[DFT-r2SCAN] monoclinic HfO2 in P21/c, substitutional La on the Hf site (La_Hf), net spin 1 μB at charge 0 and 0 μB at charge -1 (remark: such barriers missed their lab check, and real ones can be far lower): classical capture barrier from the configuration-coordinate curves (electron capture at charge 0) = 1.38 eV
[r2SCAN+rVV10] Ru(0001) (clean surface), reaction Hf(NO3)4 → Hf(NO3)4* (between the inhibitors) at a full inhibitor layer of acetylacetone (enol) (bound by Hacac → C5H7O2* + ½ H2; 2.5 per nm²), 1.57 nm² cell (remark: not checked against measurements; other bonds change too; the inhibitors move aside, over an unknown barrier): reaction energy (from the separated reactants to the adsorbed products) = -3.68 eV
[scalar-relativistic CCSD(T)] isolated neutral Li–N atom pair, lowest electronic state found, relative to the separate atoms (remark: not checked against measurements): interaction energy (0.05 Å apart) = 4503.2 eV, interaction energy (0.07 Å apart) = 2905.8 eV, interaction energy (0.1 Å apart) = 1773.4 eV, interaction energy (0.125 Å apart) = 1275.2 eV, interaction energy (0.15 Å apart) = 956.7 eV, interaction energy (0.2 Å apart) = 578.0 eV
[DD-r2SCAN] wurtzite GaN in P63mc, N on Ga's site, net spin 1 μB at charge -1 and 2 μB at charge -2 (remark: the spin is unsure; such values missed their lab check): relaxation energy (charge -1, from the geometry of charge -2) = 0.80 eV, Huang Rhys factor (charge -1, from the geometry of charge -2) = 15, effective phonon energy (charge -1, along the -1/-2 configuration coordinate) = 47 meV, relaxation energy (charge -2, from the geometry of charge -1) = 0.97 eV, Huang Rhys factor (charge -2, from the geometry of charge -1) = 17, effective phonon energy (charge -2, along the -1/-2 configuration coordinate) = 53 meV
[optB88-vdW//rev-vdW-DF2] reaction CH3* + O* → CH2* + OH* on the Ir(111) surface (remark: the same calculation in rev-vdW-DF2 missed its lab check): activation barrier from the separately adsorbed reactants = 1.44 eV
[harmonic transition-state theory on optB88-vdW//rev-vdW-DF2] Al(CH3)2Cl2* + RuCl3* -> Ru(CH3)Cl3* + Al(CH3)Cl2* on Al-terminated RuAl (100) (remark: the same calculation in rev-vdW-DF2 missed its lab check on barriers; the barrier may be far too high, as the path may not begin at the reactant's lowest pose; only an estimate, as no saddle converged): log10 of the backward rate constant in s⁻¹ (300 °C, per site at unit coverages) = -0.1
[rev-vdW-DF2//r2SCAN+rVV10] a-Al2O3 with an OH site density of 7.2 sites/nm², inhibitor layer of butanoic acid (bound by nPrCOOH + OH* → C4H7O2* + H2O), 1.11 nm² cell (remark: r2SCAN+rVV10 missed its lab check on layers' densities and losses; one patch of a glass that a learned potential made; the slab has a lower form): reaction energy per added molecule (from 0 to 0.9 per nm²) = -0.73 eV, reaction energy per added molecule (from 0.9 to 1.8 per nm²) = -0.82 eV, reaction energy per added molecule (from 1.8 to 2.7 per nm²) = -0.56 eV, reaction energy per added molecule (from 2.7 to 3.6 per nm²) = -0.32 eV, reaction energy per added molecule (from 3.6 to 4.5 per nm²) = -0.01 eV, reaction energy per added molecule (from 4.5 to 5.4 per nm²) = 0.64 eV
[r2SCAN+rVV10] initially bare Si(100), with buckled dimers (p(2×2)), after adsorbing 1.7 Cl per nm², reaction HCl(g) → Cl(surface) + 1/2 H2(g), 1.18 nm² cell (remark: this method missed its lab check on metals): mean reaction energy (from zero up to this coverage) = -1.87 eV
[PBEsol ΔSCF on r2SCAN geometries] InGaZnO4 in P2/m, Ga–Mg defect pair (Ga_Zn–Mg_Zn), Ga and Zn ordered in rows, charge +1, atom: Mg with 5 O at 1.96 to 2.20 Å, part of the defect (remark: such values missed their lab check, which had only other elements; the frozen core may make Mg's shifts 10 to 20% too large): core-level Mg 2p binding-energy shift (relative to Mg on Zn's site at charge 0) = 0.35 eV
[rev-vdW-DF2] clean AlN(10-10) surface, ordered monolayer of the thiol C8H18S (R-SH → RS* + H*, R = octyl, H* on a surface anion), 2.59 molecules per nm², 2 per cell (remark: this kind of calculation missed its lab check; such tilts were far too large): mean tilt of the tails from the surface normal = 63 degrees
[r2SCAN-D4//ωB97X-D3(BJ)] ionizing collision of an electron with a free SiBr2I molecule producing SiBrI + Br⁺ + 2e (remark: not checked against measurements): thermochemical threshold energy at 0 K = 14.34 eV
[DFT-r2SCAN] dangling bond on a Si atom bound to one other Si and two O atoms in the vicinity of the SiO2 interface on (110) Si0.75Ge0.25 pseudomorphic to Si, 1.4 Å into the amorphous SiO2 from interface 1, total charge 0, reaction: Si-H + HF → Si-F + H2 (remark: one path at one site in one model; the products have a lower arrangement; not checked against measurements): reverse barrier = 2.07 eV, reaction energy (final less initial state) = -0.62 eV